Computed values

compound; symmetry; system; theory; remark; result
Nb2AsP; Imm2; (010) face, 3.4 Å slab; RPBE; -; E_vac − E_CBM 4.69 eV
GeC; P63/mmc; sheet, 3 layers; HSE; -; computed band gap 1.43 eV
Zn6S5Se; P3m1; Al substituting for Zn (site 4 of 6), 1 out of 18; PBE+D3(BJ); -; energy of substitution 1.03 eV
Li2AgNaS2; P-4m2; -; PBE+D3; -; atomic volume 18.1 A^3/atom
alpha-PbO; P4/nmm; 2D slab, 1-layer-thick film; vdW-DF-C09; -; ionisation energy 4.41 eV
WNbTe4; P-6m2; neutral W antisite on the Nb site, 24-atom simulation cell, with respect to the elemental phases; PET-OMAD-S (machine-learned potential); doubtful: it includes the strain energy of another functional's geometry; ΔEf 1.08 eV
FeCl2; R-3m; 2D slab, N = 3 layers; LDA (VWN); -; "density of states within about 0.2 eV of the Fermi energy 0.829 states/eV per atom; spin polarization near EF -100 %; largest single-site spin moment (m_max) 3.491 Bohr magnetons"
B2 CoFe; Pm-3m; (110) surface, 7.9 Å film; r²SCAN; -; "density of states within about 0.2 eV of the Fermi energy 0.417 states/eV per atom; spin polarization near EF -45.05 %; largest single-site spin moment (m_max) 3.090 Bohr magnetons"